Calculated properties

TlYbZnCl7 [P-1] | the free ion's multiplets | free f ion's effective moment at 300 K: 4.5 μB
Cs2ErInBr6 [P2_1/c] | the free ion's multiplets | free f ion's effective moment at 300 K: 9.6 μB